{"formula": "missing N atom near the SiO2-on-Si3N4 interface", "case": "distance to interface 1 = 4.6 Å, in a-Si3N4, Si coordination number 3", "xc": "r²SCAN", "remark": "one site in one model; one charge is only metastable; the glass itself may hold the carrier; not converged with the cell's size; the same calculation in HSE06 missed its lab check", "thermodynamic charge-state transition energy (-2/-3) measured from the valence band top of amorphous Si3N4 [eV]": 3.61}
{"formula": "an N vacancy near the interface of Si3N4 on the polar faces of GaN", "case": "3.9 Å into the GaN from interface 1, the Ga face, (0001), of GaN against Si3N4, at a site bonded to 4 Ga", "xc": "HSE", "remark": "one site in one model; this method missed its lab check", "thermodynamic charge-state transition energy (+1/0) measured from the valence band top of amorphous Si3N4 [eV]": 2.27, "CTL (+1/0) depth below the a-Si3N4 CBM [eV]": 2.18, "thermodynamic charge transition level ε(0/-1) referenced to the GaN valence band maximum [eV]": 3.10, "EC − Et (0/-1, GaN) [eV]": 0.11, "thermodynamic charge-state transition energy (0/-1) measured from the valence band top of amorphous Si3N4 [eV]": 2.55, "CTL (0/-1) depth below the a-Si3N4 CBM [eV]": 1.90}